According to ωB97X-D3(BJ), the gas-phase protolysis Co(EtCp)2 + N2H4 → Co(NH2NH)(EtCp) + EtCpH (EtCpH: 1-ethylcyclopentadiene) has a distance between the newly bonded Co and N atoms in the first product of 1.84 Å, a first-product Mayer bond order for the newly created Co–N bond of 1.42, a q$_{Hirshfeld}$(Co) in product 1 of 0.11 e, a d(H–C) of the new bond in the second product of 1.11 Å and a Mayer bond order of the second product's new hydrogen–carbon bond of 0.92.